{"formula": "tetragonal C₃Si₅", "sg": "P4̄m2, tetragonal", "xc": "TM", "remark": "doubtful: it includes the strain energy of another functional's geometry", "ΔEf [eV/atom]": 0.80}
{"formula": "tetragonal Fe₂Ni₃Pt", "sg": "P4/mmm, tetragonal", "xc": "PET-OMat-S (machine-learned potential)", "ΔEf [eV/atom]": -0.06}